Calculated properties

| Crystal | Space group | System | Theory | Remark | Surface energy γ [J/m²] |
|---|---|---|---|---|---|
| BaCaSb (100) surface | P4/nmm, tetragonal | 4.9 Å film | hybrid DFT (HSE06) | doubtful: it includes the strain energy of another functional's geometry | 0.33 |